Simulation summary

With transition-state theory on r2SCAN+rVV10 (no better than guessing on published processes), we obtain for the initial uptake of (1-ethyl-1,4-cyclohexadiene)(ethylbenzene)ruthenium with no inhibitor on (2×1)-reconstructed Si(100) with each dimer atom capped by a single Cl compared with amorphous SiO2 bearing 4.1 OH/nm² (precursor at 10 Pa) (remark: this method missed its lab check on sticking probabilities; first steps on ideal surfaces, not a film's selectivity; one patch of a glass that a learned potential made; the limits are for a further step that takes 1 s or no time; the reference surface relaxed to a lower form; the slab has a lower form; this approach missed its lab check on selectivity; uptake on Cl-terminated Si may be too low; uptake on SiO2 is rough) a lower limit of log₁₀[r_uptake(Cl-terminated Si)/r_uptake(SiO2)] at 150 °C of -19.3 and an upper bound on log₁₀[r_uptake(Cl-terminated Si)/r_uptake(SiO2)] at T = 350 °C of -5.9.
Calculations on the reaction Mo(CO)6 → Mo(CO)5* + CO* at a full inhibitor layer of butanal (bound by butanal → C4H7O* + ½ H2; 5.6 per nm²) on clean TiN (100) facet (1.78 nm² cell, gas at 10 Pa) with transition-state theory on r2SCAN+rVV10 (remark: not checked against measurements; from a constrained structure, not a true saddle; the product can fall back, so it assumes a further step that takes 1 s; with estimated vibrations) yield a log₁₀ of the net reaction rate per surface site (s⁻¹) at 150 °C, side reactions ignored of -33.4, a log₁₀ of the net reaction rate per surface site (s⁻¹) at 250 °C, side reactions ignored of -30.0 and a log₁₀ of the net reaction rate per surface site (s⁻¹) at 350 °C, side reactions ignored of -27.7.